Simulation summary

TASK predicts that O_i point defect near the interface of a-HfO₂ on a-Al₂O₃ (1.8 Å deep in the a-HfO₂ layer measured from interface 1, with bonds to 2 Al and 1 O when charged +2, and to 4 Al when charged -2) (remark: one site in one model; a metastable level in HSE06; the glass itself may hold the carrier; the defect moves or rebonds away from this site; not converged with the cell's size; its depth differs with its charge; the same calculation in HSE06 missed its lab check) has a transition level above valence band of amorphous HfO2 (0/-1) of 0.48 eV.

HSE06 predicts that H_i point defect near the interface of a-HfO₂ on a-SiO₂ (0.8 Å inside a-HfO₂ from interface 1, coordinated by 1 O (q = +1) or 2 Hf (q = -1)) (remark: one site in one model; this method missed its lab check) has a transition level above valence band of amorphous HfO2 (+1/-1) of 3.65 eV, a transition level below conduction band of amorphous HfO2 (+1/-1) of 1.90 eV, a transition level above valence band of amorphous SiO2 (+1/-1) of 4.48 eV and a transition level below conduction band of amorphous SiO2 (+1/-1) of 3.00 eV.

HSE06 gives an In vacancy close to the interface between HfO₂ and the In-terminated InAs(001) surface (at a depth of 1.0 Å in InAs from interface 2 with HfO₂, bottom InAs(001) face with cation termination, site with bonds to 2 As and 2 O) (remark: one site in one model; one charge is only metastable; the defect moves or rebonds away from this site; this method missed its lab check) a transition level above valence band of amorphous HfO2 (0/-1) of 2.84 eV and a transition level below conduction band of amorphous HfO2 (0/-1) of 2.72 eV.

HSE06 predicts that H_i close to the Ge(001)–HfO₂ boundary (0.1 Å into the Ge from interface 2, the lower (001) face of Ge against HfO2, bonded to 1 O at charge +1, bonded to 1 O at charge -1) (remark: one site in one model; one charge is only metastable; includes a wider rearrangement of the stack; the H stays a proton, with its electrons on the stack's own atoms; its depth differs with its charge; this method missed its lab check) has a transition level above valence band of amorphous HfO2 (+1/-1) of 3.13 eV and a transition level below conduction band of amorphous HfO2 (+1/-1) of 2.42 eV.